Computed values

We ran r²SCAN on the orthorhombic Mn3As (010) surface [Cmcm, No. 63] and found that its work function φ is 3.57 eV.
We ran r²SCAN on rhombohedral Tb2SeS [R-3m, No. 166] (remark: 4f moments left out) and found that its magnetization M is 0.00 μB/atom.
We ran r2SCAN+rVV10 on the tetragonal Ti2CuSb3 (110) surface [P-4m2, No. 115] and found that its surface energy σ is 0.87 J m-2.
We ran HSE06 on orthorhombic K2NaInSb2 [Cmce, No. 64] and found that its calculated Eg is 1.27 eV.
We ran G₀W₀@HSE06 with spin-orbit coupling on rhombohedral Y2GeBr2 [R-3m, No. 166] and found that its E_inv (G0W0, negative for inverted bands) is 1.26 eV and its energy margin of the class assignment at the G0W0 level is 1.26 eV.
When rhombohedral Sb3O3S [R-3, No. 148] is calculated with r²SCAN, the ρ is 5.47 g cm⁻³, the energy above the convex hull of competing phases is 177 meV per atom, the atomization energy per atom is 3.63 eV per atom and the N(EF) is 0.24 per eV per atom.
We ran r²SCAN on tetragonal Cs3MnH5 [I4/mcm, No. 140] and found that its maximum atomic magnetic moment μ_max is 3.44 μ_B, its μ0M is 0.00 T and its energy advantage of parallel spin alignment over the best alternative arrangement is -7 meV per magnetic atom.
When the trigonal LaGaTeO6 (10-10) surface [P312, No. 149] is calculated with r²SCAN, the surface energy σ is 1.18 J m-2.
When MgBr2 [P-3m1] is calculated with r2SCAN+U, the magnetization M is 0.00 μB/atom.
When monoclinic Sc2OI3 [C2/m, No. 12] is calculated with r2SCAN+rVV10, the shear modulus is 12 GPa and the modulus of elasticity in tension is 31 GPa.
We ran Boltzmann equation in the hybrid HSE06 on monoclinic Na2ZnPtO4 [P2/m, No. 10] and found that its off-diagonal share of the lattice thermal conductivity at 300 K in an HSE06 BTE calculation is 2.94 %, its κL anisotropy (max/min) at 300 K from the HSE06 phonon BTE is 3.53, its lattice contribution to the thermal conductivity at 300 K, minimized over direction (Boltzmann equation, HSE06 hybrid functional) is 4.29 W m⁻¹ K⁻¹, its HSE06-BTE average phonon linewidth normalized by frequency at 300 K is 2.11 % and its average lattice thermal conductivity at 300 K (HSE06) is 8.6 W m⁻¹ K⁻¹.
When monoclinic HfSnO4 [P2/c, No. 13] is calculated with HSE06, the calculated Eg is 5.26 eV.
When wurtzite-stannite CZGS [Pmn21, No. 31] is calculated with r²SCAN, the static dielectric constant is 9.8.
We ran r²SCAN on cubic PtSnS [P213, No. 198] and found that its ρ is 9.80 g cm⁻³, its energy above the convex hull of competing phases is -97 meV per atom and its atomization energy per atom is 4.59 eV per atom. When PtSnS (orthorhombic) is measured, the density is 10.06 g/cm³ (X-ray density).
When the chalcopyrite BeSiAs2 (101) surface is calculated with r2SCAN+rVV10, the surface energy σ is 1.22 J m-2.
When orthorhombic LaMg4Pd [Pmma, No. 51] is calculated with isotropic Eliashberg theory in r2SCAN, the superconducting Tc within the isotropic approximation to Eliashberg theory is 0.6 K.